Calculated properties

| compound | symmetry | case | method | remark | result |
|---|---|---|---|---|---|
| cubic Pt | Fm-3m | in shear on (110) along [1-10], other stresses relaxed | RPBE | sensitive to the electronic smearing | true shear stress at a shear strain of 1.4% 0.55 GPa; true shear stress at a shear strain of 3.5% 1.35 GPa |
| one Ar atom on a free-standing trigonal prismatic (1H) WSe2 monolayer with one top-plane Se atom removed | - | - | RPBE-D3(0) on r2SCAN+rVV10 geometries | r2SCAN+rVV10 missed its lab check on the few such cases measured; bonds of the sheet break open; new bonds form within the sheet; an electronic state is unsure; partly strain, at r2SCAN+rVV10's lattice constant | barrier height from the potential well within the aperture to the top of the permeation energy profile 6.39 eV |
| SiF3-NHSiH3 (silicon nitride cluster model) + OH⁻ in water at the first intermediate of Si-N cleavage | - | 6 further explicit waters, etchant at 1 mol/L, associative path; at this point: adduct | ωB97M-V/SMD//B3LYP-D4 | - | bond order (Wiberg) of the Si–N linkage to the departing fragment 0.72; central Si atomic charge (IAO) 1.95 e; q_IAO(leaving N) -1.19 e; Wiberg bond index (WBI) for the new Si-O bond 0.71 |
| cubic Sc2O3 | Ia-3 | He hopping between interstitial positions, path: the lowest for long-range travel, charge 0 | r2SCAN | not checked against measurements | lowest principal value of the elastic dipole difference, saddle point minus orientation-averaged ground state (positive = expansive) -0.5 eV; second-largest eigenvalue of the migration dipole tensor P_sad − ⟨Pgs⟩, ground state averaged over its orientations, positive sign for dilation 2.0 eV; largest principal value of the saddle-point elastic dipole tensor relative to the orientationally averaged ground-state dipole tensor (positive for lattice expansion) 6.2 eV |
| near-interface O vacancy in HfO2/SiO2/strained Si0.75Ge0.25(001) (in-plane lattice constant of Si) | - | 1.3 Å into the amorphous SiO2 from interface 1, the upper (001) face of Si0.75Ge0.25 against SiO2, at a site bonded to 2 Si | r2SCAN | one site in one model; shallow levels aren't counted | stable charge state q for EF anywhere in the Si0.75Ge0.25 band gap 0.00 e |
| bare m-HfO2(001) surface | - | C atom (bonded to 2 H, C and Ga, and to Hf of the surface) of intact adsorbed GaEt3, coverage 0.95 per nm² | HSE06 ΔSCF on r2SCAN+rVV10 geometries | not checked against measurements; the surface is metastable, as it has a lower form | core-level C 1s binding-energy shift relative to C bonded to 2 H, C and Ga in gaseous GaEt3 -0.17 eV |
| bare AlN(10-10) | - | C atom (in C12H10Co2O6; bonded to H, 2 C and 2 Co) of reacted dicobalt hexacarbonyl tert-butylacetylene (rearranged), coverage 0.59 per nm² | HSE06 ΔSCF on r2SCAN+rVV10 geometries | not checked against measurements; other products may be lower; less sure, as electrons probably drifted into a level that the hole pulls down | core-level C 1s binding-energy shift (relative to C bonded to H, C and 2 Co in gaseous CCTBA) 0.26 eV |
| clean (110)-oriented AlAs surface | - | reaction Zn (adatom) + Al (top layer) → Zn (top layer) + Al (adatom) (incorporation of an adatom), 1.36 nm² cell | HSE06-D3(BJ)//r2SCAN+rVV10 | not checked against measurements | energy of incorporation, negative if favored 0.11 eV |
| amorphous In-Ga-Zn-O (In:Ga:Zn = 3:1:1) | - | Zn atom (bonded to 3 O; 3.97 Å from the defect) at an O vacancy holding one H (charge +1; as H on metal; the missing O was bonded to 2 In and 2 Zn; nearest metals Zn at 1.9 Å, Zn at 1.9 Å, In at 2.1 Å, In at 2.5 Å and Zn at 3.7 Å) | LAK on r2SCAN geometries | such values missed their lab check; a learned potential made the glass | ⁶⁷Zn quadrupolar coupling constant C_Q 52.8 MHz |
| rutile GeO2 | P42/mnm | Cu on Ge's site, charge 0, spin 3/2, about Cs symmetry, nucleus: O with 2 Ge at 1.84 to 1.86 Å and 1 Cu at 1.93 Å, 1.93 Å from the atom with the most spin | HSE06 | - | ¹⁷O isotropic hyperfine coupling constant -22.4 MHz; ¹⁷O anisotropic hfi parameter (A∥ − a)/2 -9.09 MHz; CQ(¹⁷O) 8.50 MHz; asymmetry parameter of the electric-field-gradient (EFG) tensor 0.28; local spin population from Voronoi analysis 0.151 electrons; local s-channel spin population (PAW-sphere projection) 0.009 electrons |
| O_i in a-Ga-Zn-O (Ga:Zn = 1:2) | - | at a site where it rests at charge 0 as a peroxide ion, with O bonded to Ga at 1.89 Å, Zn at 1.98 Å, and O bonded to Zn at 1.96 Å, Zn at 1.98 Å | HISS | a learned potential made the glass; not checked against measurements, and a related check on crystals missed; a single hole may be bound too weakly; one site in one model; includes a lasting rearrangement of the glass; a lower form of another sort isn't counted | (-/2-) defect level below the bottom of the conduction band 2.32 eV; (-/2-) defect level above the top of the valence band 1.50 eV |
| α-Al2O3 | R-3c | Mg on Al's site next to N on O's site, charge +1, spin 1/2, about C1 symmetry, nucleus: Mg with 5 O at 1.85 to 2.22 Å and 1 N at 2.15 Å, part of the defect, 2.15 Å from the atom with the most spin | DD-PBE0 on HSE06 geometries | the isotropic part lacks core polarization | isotropic HFCC of magnesium-25 2.78 MHz; ²⁵Mg axial hyperfine parameter b (A∥ = a + 2b) -0.50 MHz |
| amorphous ternary oxide containing indium and zinc in a mole ratio of 1 to 2 | - | O atom (neighbours Zn at 1.94 Å (which has 4 O), Zn at 1.97 Å (3 O), Zn at 2.07 Å (4 O), Zn at 2.17 Å (5 O); 2.73 Å from the defect) at an O vacancy (charge +2; the missing O was bonded to 1 In and 3 Zn; nearest metals Zn at 2.0 Å, Zn at 2.2 Å, In at 2.4 Å, Zn at 2.7 Å and Zn at 3.3 Å), 1 eV broadening, energy scale calibrated to ZnO's measured peak | r2SCAN with a full core hole | such values missed their lab check; a learned potential made the glass; includes a lasting rearrangement of the glass | leading-edge position of the O K-edge XAS at σ_abs = 0.25 Mb 531.28 eV; centroid energy of the O K-edge absorption spectrum between 528 and 548 eV 538.33 eV; position of the 1st of 3 absorption peaks at the O K edge 533.1 eV; O K-edge absorption peak energy (2nd of 3 peaks) 537.5 eV; position of the 3rd of 3 oxygen K-edge X-ray absorption peaks 540.9 eV |
| anatase TiO2 with 1 Lu for Ti and 1 Ta for Ti in 16 formula units | - | lowest arrangement found, stress-free, space group Pm | HSE06 on r2SCAN+rVV10 geometries | not checked against measurements; 4f levels left out | calculated bandgap energy 3.7 eV |
| MgO | Fm-3m | N on O's site next to Na on Mg's site, charge +3, spin 1/2, about C1 symmetry, nucleus: Na with 5 O at 2.13 to 2.27 Å and 1 N at 2.31 Å, part of the defect, 2.31 Å from the atom with the most spin | PBEsol on HSE06 geometries | - | ²³Na quadrupolar coupling constant CQ 3.41 MHz; local spin population from Voronoi analysis 0.002 electrons |
| hydroxylated α-cristobalite SiO2(101) (single silanols, 4.9 OH/nm²) | - | band of the symmetric C-H stretch of CH2 bonded to C and O (3 modes per cell) at the reacting site after the step O-H* + Hf(OEt)4 → O-Hf(OEt)3* + EtOH, 1.6 nm² cell | r2SCAN+rVV10 | the product may have lower forms | d_avg of the bonds involved in the stretching mode 1.098 angstrom; Cartesian interatomic force constant along the bond 28.3 eV/Å² |
| HfSiO4 | I41/amd | Mn on Hf's site, charge +2, spin 5/2, about Cs symmetry, nucleus: Si with 4 O at 1.60 to 1.66 Å, 2.64 Å from the atom with the most spin | PBEsol on HSE06 geometries | - | local spin population from Voronoi analysis 0.005 electrons |
| monoclinic ZrO2 | - | Ta atom occupying a Zr lattice site (Ta_Zr), net spin 0 μB at charge +1 and 1 μB at charge 0 | DD-r2SCAN | such values missed their lab check | reorganization energy in charge state +1, from the optimized geometry of charge state 0 0.89 eV; dimensionless Huang–Rhys coupling constant S for the defect relaxing in charge state +1 from its charge 0 geometry 14; effective phonon energy ħΩ in charge state +1, along the +1/0 configuration coordinate 58 meV; reorganization energy in charge state 0, from the optimized geometry of charge state +1 0.81 eV; dimensionless Huang–Rhys coupling constant S for the defect relaxing in charge state 0 from its charge +1 geometry 13; effective phonon energy ħΩ in charge state 0, along the +1/0 configuration coordinate 55 meV |
| β-Si3N4(0001) with NH2 and NH coverages of 6.0 and 6.0 nm⁻² | - | etch step (*N)SiF3 + PF3(g) → *N(PF2) + SiF4(g) (PF3 breaking the last Si-N back bond; once the site has reacted with 2 HF), 1.50 nm² cell | r2SCAN+rVV10 | - | ΔZPE‡ (relative to the adsorbed state) -0.03 eV; ΔE_ZPE of the transition state vs. separated reactants -0.01 eV; ZPE(adsorbed reactant state) − ZPE(separated reactants) 0.02 eV; zero-point contribution to ΔE_rxn from separated reactants to separated products 0.00 eV |
| orthorhombic-phase (100) Hf0.5Zr0.5O2 on top of a-SiO2 | - | Si atom (bonded to 3 O at 1.61 to 1.65 Å and 1 Si at 2.38 Å; 1.4 Å from the defect's centre; 5.1 Å into the amorphous SiO2 from the interface) at an O vacancy (charge 0; 5.7 Å into the amorphous SiO2 from the interface) in a stack | PBEsol ΔSCF on HSE06 geometries | atoms' shifts narrowly missed their lab check; one small model of the interface; the alloy is an ordered stand-in; the frozen core made Si's shifts 12% too large in test molecules | Si 2p binding energy shift relative to the average inside the defect-free amorphous SiO2 -0.83 eV; ΔE_init(Si 2p) relative to the mean binding energy inside defect-free a-SiO2 -0.35 eV; final-state contribution to the Si 2p core-level shift relative to the mean line inside defect-free amorphous SiO2 -0.48 eV |
| a shorted capacitor of tetragonal (P4mm) KNbO3 (001) between Ru-ended RuAl(001) electrodes | - | 16 cation planes thick, ending in NbO2 below and KO above, CsCl-type RuAl strained to fit the film, abrupt single-domain model | r2SCAN+rVV10 | not checked against measurements; the electrode is strained by up to 5.8% | energy difference between polarization states (up minus down) 0.08 J/m^2 |
| amorphous ternary oxide containing gallium and zinc in a mole ratio of 2 to 1 | - | Zn atom (bonded to 5 O; 3.71 Å from the defect) at an O vacancy (charge 0; the missing O was bonded to 2 Ga and 1 Zn; nearest metals Ga at 1.4 Å, Ga at 1.6 Å, Zn at 2.4 Å, Ga at 3.1 Å and Ga at 3.3 Å) | r2SCAN | such values missed their lab check; a learned potential made the glass | ⁶⁷Zn quadrupolar coupling constant C_Q 22.7 MHz; EFG tensor asymmetry 0.49 |
| hydroxylated anatase TiO2(001) at a terminal OH coverage of 4.7 nm⁻² | - | C atom (in C6H18N3O3Ti; bonded to 2 H, N and O) of the adsorbed product of the step O-Ti(NMe2)3* + O3 → O-Ti(NMe2)2(NMeCH2-OOOH)* (earlier: Ti(NMe2)4 binds at O-H and loses NMe2 as HNMe2), coverage 0.78 per nm² | PBEsol ΔSCF on r2SCAN+rVV10 geometries | its lab check passed, but had no case like this; the real surface's full reconstruction is left out; the product may have lower forms | binding energy Eb of the carbon 1s level with respect to the vacuum level of the surface without adsorbates (calibrated to one measured line) 291.93 eV |
| single He atom inserted into amorphous WSi2 | - | in one cell, at the highest saddle of the easiest endless path, with nearby atoms W 1.81, Si 2.23, W 2.38 Å away | r2SCAN | a learned potential made the glass | He Bader charge -0.13 e; approximate partial atomic volume of helium 7.0 Å^3; maximum atomic displacement in the host (occurring for W) 0.31 angstrom |
| cubic Al3InAs4 | P-43m | interstitial Ta (Ta_i), an ordered alloy | HSE06 | a lower state may be missing; a charge may not be stable; this method missed its lab check | lowest stable defect charge state -1 e |
| 2H-WS2 | - | H–N defect pair (H_i–N_S), 2H polytype, at the measured lattice, charge 0, C3v symmetry, local vibrational mode: the 3rd highest of 4 | HSE06 | - | ν_harm 638 cm-1 |
| glassy In2O3 | - | In atom (bonded to 4 O; to 5 O without the defect; 3.07 Å from the defect) at interstitial H (charge -1; as a hydroxyl; nearest metals In at 2.5 Å, In at 2.7 Å, In at 2.9 Å, In at 2.9 Å and In at 3.1 Å) | LAK on r2SCAN geometries | such values missed their lab check, which had only other elements; a learned potential made the glass; the structure isn't a minimum in HSE06; it may ionize in a larger cell; metals trap two of the electrons, and in HSE06 such forms are almost never as stable as charge +1 | C_Q (e²qQ/h) of ¹¹⁵In -239 MHz |
| zinc blende ZnSe | F-43m | Cu atom occupying a Zn lattice site (Cu_Zn), net spin 1 μB at charge 0 and 0 μB at charge -1 | r2SCAN | - | mass-weighted structural difference ΔQ = (Σ mi ΔR_i²)^½ between charge states 0 and -1 1.84 amu^½ Å; maximum atomic displacement between charge states 0 and -1 0.07 angstrom |
| SiH2I2 + HBr → SiH2BrI + HI (gas-phase protonolysis) | - | - | PW6B95-D3(BJ)//ωB97X-D3(BJ) | - | ΔH_rxn at 298 K -8.6 kJ/mol |
| single O atom inserted into amorphous WSi2 | - | in one cell, at the highest saddle of the easiest endless path, with nearby atoms Si 1.71, Si 1.97, W 2.24 Å away | r2SCAN | a learned potential made the glass | imaginary frequency of O with host atoms frozen, lowest of three modes 145 cm-1; second-highest of the three vibrational frequencies of O in the frozen host 360 cm-1; vibrational frequency ν_max of O (highest of 3 modes, fixed host) 629 cm-1 |
| amorphous SiOₓ with x = 1.5 (modelled as Si44O66) | - | reaction Si-Si + HCl → Si-Cl + H-Si of one molecule with one Si-Si bond, at one 2.38 Å bond picked for a low transition state, with the attacked Si bonded to 3 O and 1 Si, and the leaving Si to 2 O and 2 Si at angles of 108°, 108° and 115° to the bond | r2SCAN+rVV10 | barely checked against measurements; the glass is a bond-switching model; other bonds change too; probably about 0.2 eV too low, to judge by coupled cluster on molecules; the highest of 2 saddles | transition-state energy relative to the gas-phase molecule and pristine glass 0.74 eV; activation barrier ΔE‡ referenced to the molecule's most stable precursor state at the bond 1.16 eV |
| ferroelectric Pca2_1 Hf0.5Zr0.5O2(001) film sandwiched between Nb(110) electrodes under short-circuit conditions | - | 8 cation planes thick, ordered alloy, bcc Nb strained to fit the film, abrupt single-domain model, polarization counted from cubic fluorite, polarized from bottom to top, with one O moved from the film's outermost layer into the electrode at the top interface, one per 79 Å², neutral cell | RPBE on r2SCAN+rVV10 geometries | the same calculation in r2SCAN+rVV10 missed its lab check | total-energy change for uptake of that oxygen atom by the electrode 0.93 eV |